{"compound": "AlMoSb(100) surface", "space_group": "I4mm", "system": "5.2 Å thick layer", "method": "HSE06", "work function Φ [eV]": 4.28}
{"compound": "VZr₅HfSb₂", "space_group": "Amm2", "method": "r2SCAN", "V/N [Å³/atom]": 21.7}
{"compound": "Mg3IrZn8", "space_group": "P3m1", "system": "neutral Zn-on-Mg antisite (next to 1 Ir, 3 Mg and 12 Zn), 36-atom cell, from the pure elements", "method": "PBEsol", "defect formation energy [eV]": 0.74}
{"compound": "Ru₃TaTi₂(010) surface", "space_group": "Cmmm", "system": "19.5 Å thick layer", "method": "GAM", "work function Φ [eV]": 4.27}
{"compound": "WSTe", "system": "Sb substitutional on Te in a sheet, on 1 of 12 sublattice sites", "method": "r2SCAN", "remark": "doubtful", "work function Φ [eV]": 5.12}
{"compound": "GaSc₃O", "space_group": "P6₃/mmc", "system": "neutral Sc vacancy defect, 30-site supercell", "method": "r2SCAN+rVV10", "N(E) within ~0.4 eV of E_F [states/eV per atom]": 0.711}
{"compound": "ordered Cs₀.₅Rb₀.₅Cd₀.₅Hg₀.₅Sb", "space_group": "P3m1", "system": "Ga substitutional on Hg, on 1 of 4 sublattice sites", "method": "r2SCAN", "remark": "doubtful: the moment doesn't fit the electron count, so bands are partly filled on this k-mesh", "M_tot per cell [Bohr magnetons]": 0.778, "maximum atom-resolved spin moment [Bohr magnetons]": 0.144}
{"compound": "In₃FeSc₃Ge₂(10-10) surface", "space_group": "P-62m", "system": "6.1 Å thick layer", "method": "r2SCAN", "N(E) within ~0.2 eV of E_F [states/eV per atom]": 0.361, "spin polarization near the Fermi level [%]": -7.44, "maximum atom-resolved spin moment [Bohr magnetons]": 2.392}
{"compound": "LiC2O2", "space_group": "C2/m", "system": "P substituting for C (site 2 of 2), 1 in 20", "method": "LDA", "remark": "doubtful", "calculated largest gap near E_F [eV]": 1.069}
{"compound": "RbNaMg2P2", "space_group": "P4mm", "system": "As substituting for P (site 2 of 2), 25% As", "method": "LDA", "calculated largest gap near E_F [eV]": 0.925, "calculated ε(lowest unoccupied) − ε(highest occupied) [eV]": 0.925}
{"compound": "InCu", "space_group": "P6₃/mmc", "system": "Cd substitutional on In, on 1 of 12 sublattice sites", "method": "PET-MAD-S 1.6 (machine-learned potential)", "substitution energy E_sub [eV]": 0.06}
{"compound": "BiSn₅Y₈", "space_group": "I-4", "method": "vdW-DF3-opt2", "N(E) within ~0.4 eV of E_F [states/eV per atom]": 0.688}